At the DFT (r2SCAN) level, Ac2HgIr in No. 166 shows a real part of the dielectric constant at a wavelength of 633 nm of -5.8 and an ε″(633 nm) of 17.

According to DFT (r2SCAN), BaSr2Zn9 in No. 166 has a real part of the dielectric constant at a wavelength of 633 nm of -16 and an ε″(633 nm) of 11.